formula	symmetry	method	result
InCu₄P₁₀	R3m, rhombohedral	r2SCAN	ε2 at 3 eV excluding the intraband (Drude) term 10; ε2 at 5 eV excluding the intraband (Drude) term 12
ScPdAu4	C2/m	r2SCAN	ε2 at 0.5 eV excluding the intraband (Drude) term 57; ε2 at 0.75 eV excluding the intraband (Drude) term 44; ε2 at 1 eV excluding the intraband (Drude) term 39; ε2 at 1.25 eV excluding the intraband (Drude) term 25; ε2 at 1.5 eV excluding the intraband (Drude) term 23; ε2 at 2 eV excluding the intraband (Drude) term 16
V₃SiN	Cmcm, orthorhombic	r2SCAN	ε2 at 3 eV excluding the intraband (Drude) term 12; ε2 at 5 eV excluding the intraband (Drude) term 11
Zn₂Co₄Fe₂C	I4/mmm, tetragonal	r2SCAN	ε2 at 3 eV excluding the intraband (Drude) term 13; ε2 at 5 eV excluding the intraband (Drude) term 7.7
HfZr5Ti2	Immm	r2SCAN	ε2 at 0.5 eV excluding the intraband (Drude) term 93; ε2 at 0.75 eV excluding the intraband (Drude) term 65; ε2 at 1 eV excluding the intraband (Drude) term 46; ε2 at 1.25 eV excluding the intraband (Drude) term 37; ε2 at 1.5 eV excluding the intraband (Drude) term 33; ε2 at 2 eV excluding the intraband (Drude) term 24
C15 Rh₂Yb	-	r2SCAN	ε2 at 0.5 eV excluding the intraband (Drude) term 62; ε2 at 0.75 eV excluding the intraband (Drude) term 59; ε2 at 1 eV excluding the intraband (Drude) term 55; ε2 at 1.25 eV excluding the intraband (Drude) term 53; ε2 at 1.5 eV excluding the intraband (Drude) term 46; ε2 at 2 eV excluding the intraband (Drude) term 21
Tc₅Nb₄Ti	P4/mmm, tetragonal	r2SCAN	ε2 at 3 eV excluding the intraband (Drude) term 31; ε2 at 5 eV excluding the intraband (Drude) term 19
Sn₃NiSc	Cmmm, orthorhombic	r2SCAN	ε2 at 3 eV excluding the intraband (Drude) term 16; ε2 at 5 eV excluding the intraband (Drude) term 8.5
Au₂AgPd₆	C2/m, monoclinic	r2SCAN	ε2 at 3 eV excluding the intraband (Drude) term 10; ε2 at 5 eV excluding the intraband (Drude) term 5.0
Mg₃Sr	R3̄m, rhombohedral	r2SCAN	ε2 at 3 eV excluding the intraband (Drude) term 4.8; ε2 at 5 eV excluding the intraband (Drude) term 1.5
Ni₅V₄	I4/mmm, tetragonal	r2SCAN	ε2 at 0.5 eV excluding the intraband (Drude) term 95; ε2 at 0.75 eV excluding the intraband (Drude) term 57; ε2 at 1 eV excluding the intraband (Drude) term 47; ε2 at 1.25 eV excluding the intraband (Drude) term 47; ε2 at 1.5 eV excluding the intraband (Drude) term 41; ε2 at 2 eV excluding the intraband (Drude) term 40
AgMnSrP	P4/nmm, tetragonal	r2SCAN	ε2 at 3 eV excluding the intraband (Drude) term 7.2; ε2 at 5 eV excluding the intraband (Drude) term 5.5
SnHfCuS₃	Pmma, orthorhombic	r2SCAN+rVV10	ε2 at 3 eV excluding the intraband (Drude) term 12; ε2 at 5 eV excluding the intraband (Drude) term 7.2
Zn₂Ni₂La	I4/mmm, tetragonal	r2SCAN	ε2 at 3 eV excluding the intraband (Drude) term 12; ε2 at 5 eV excluding the intraband (Drude) term 4.4
Zn₄HfSr	P6/mmm, hexagonal	r2SCAN	ε2 at 3 eV excluding the intraband (Drude) term 11; ε2 at 5 eV excluding the intraband (Drude) term 5.7
TaSiSe	P4/nmm, tetragonal	r2SCAN+rVV10	ε2 at 3 eV excluding the intraband (Drude) term 13; ε2 at 5 eV excluding the intraband (Drude) term 11
TiInSe₂	R3m, rhombohedral	r2SCAN	ε2 at 3 eV excluding the intraband (Drude) term 8.7; ε2 at 5 eV excluding the intraband (Drude) term 9.4
Sn₄Ga₂Sr₃	C2/m, monoclinic	r2SCAN	ε2 at 0.5 eV excluding the intraband (Drude) term 19; ε2 at 0.75 eV excluding the intraband (Drude) term 20; ε2 at 1 eV excluding the intraband (Drude) term 20; ε2 at 1.25 eV excluding the intraband (Drude) term 19; ε2 at 1.5 eV excluding the intraband (Drude) term 22; ε2 at 2 eV excluding the intraband (Drude) term 22
Sn₃Ga₄InBa₂	P4̄m2, tetragonal	r2SCAN	ε2 at 3 eV excluding the intraband (Drude) term 17; ε2 at 5 eV excluding the intraband (Drude) term 4.9
Ce2Ir2Pb	P4/mbm	r2SCAN	ε2 at 3 eV excluding the intraband (Drude) term 19; ε2 at 5 eV excluding the intraband (Drude) term 9.4
Ni₉S₈	Fm3̄m, cubic	r2SCAN	ε2 at 3 eV excluding the intraband (Drude) term 5.1; ε2 at 5 eV excluding the intraband (Drude) term 6.6
Al₄Cu₂Pd	I4/mmm, tetragonal	r2SCAN	ε2 at 3 eV excluding the intraband (Drude) term 16; ε2 at 5 eV excluding the intraband (Drude) term 5.3
C15 V₂Zr	Fd3̄m, cubic	r2SCAN	ε2 at 3 eV excluding the intraband (Drude) term 17; ε2 at 5 eV excluding the intraband (Drude) term 9.5
AlBa₂Te₃O₁₂	R3̄m, rhombohedral	r2SCAN	ε2 at 3 eV excluding the intraband (Drude) term 0.09; ε2 at 5 eV excluding the intraband (Drude) term 2.1